Calculated properties

* HfTeH2 [R-3m]: optB88-vdW C44 8.56 GPa, ν_VRH 0.266